With r²SCAN+D3(BJ)-ATM, we obtain for BaY2O4 (space group Fd-3m) a theoretical smallest direct gap of 4.299 eV.
With HSE12, we obtain for t-ZrO2 (-1% [001] uniaxial strain) a theoretical smallest direct gap of 6.285 eV. Experimentally, ZrO2 (tetragonal, P42/nmc) has a smallest direct gap of 5.87 eV (film, nanostructure, 5 nm layers in Al2O3 nanolaminate, Al2O3 absorption subtracted, optical transmission and reflection).
With hybrid DFT (HSE06), we obtain for Zn4AsPN6 (space group Cm) ((010) in-plane biaxial strain of +2%, no out-of-plane cell relaxation) a theoretical smallest direct gap of 3.611 eV.
Calculations on CuHg2BS4 (space group I-4) (-0.75% [100] uniaxial strain) with HSE12s yield a theoretical smallest direct gap of 1.415 eV.
With hybrid DFT (HSE06), we obtain for PbTi2SnO6 (space group R3m) (remark: doubtful: the cells may differ in a second way, such as a distortion that only some of them made, so their differences needn't come from the stated change) a theoretical smallest direct gap of 2.934 eV.
With hybrid DFT (HSE06), we obtain for α-GeTe (space group R3m) a theoretical smallest direct gap of 1.083 eV.
Calculations on BiSbV2O8 (space group P2) with BEEF-vdW yield a theoretical smallest direct gap of 2.415 eV.
With PBE0, we obtain for ZnGeAs2 (space group I-42d) (with the lattice vectors of ZnGeP2) a theoretical smallest direct gap of 2.180 eV. Measurements on unstrained ZnGeAs2 (chalcopyrite, I-42d) find a band gap of 1.15 eV (300 K).
With DD-r²SCANH, we obtain for Ga4S4TeSe (space group Imm2) a theoretical smallest direct gap of 3.637 eV.
Calculations on KNa2BiBr6 (space group R3) (+1.6% biaxial strain in the (0001) plane, other dimensions held) with HISS yield a theoretical smallest direct gap of 4.886 eV, an energy relative to the unstrained cell of 1.866 meV/atom and a mean in-plane stress, positive in tension of 0.527 GPa.
With evGW0@r²SCAN, we obtain for HfSiO4 (space group P63mc) a theoretical smallest direct gap of 7.453 eV.
With DFT (r2SCAN), we obtain for CsInF2Cl2 (space group P4/mmm) a theoretical smallest direct gap of 4.175 eV.